At the HSE06 hybrid DFT level, Na2LiAg3C6 in R32 (remark: doubtful: two programs disagree under PBEsol) shows a strong-absorption edge at α = 10 × 10⁴ cm⁻¹ of 4.098 eV, a R(589 nm) of 8.805 %, a 589 nm refractive index of 1.844 and an extinction coefficient κ (λ = 589 nm) of 0.000.
At the r2SCAN+D3(BJ) level, HfZrSnS3Se3 in Cm, monoclinic shows a strong-absorption edge at α = 10 × 10⁴ cm⁻¹ of 1.729 eV, a R(589 nm) of 34.62 %, a 589 nm refractive index of 3.567, a 193 nm refractive index of 2.229 and an extinction coefficient κ (λ = 193 nm) of 2.203.